First-principles data

Q: What does r²SCAN+rVV10 give for a (11-20)-oriented Ag4Al3 surface (R-3m) (7.2 Å film)?
A: The density of electronic states g(E) within roughly 0.2 eV on either side of the Fermi level is 0.311 states/eV per atom.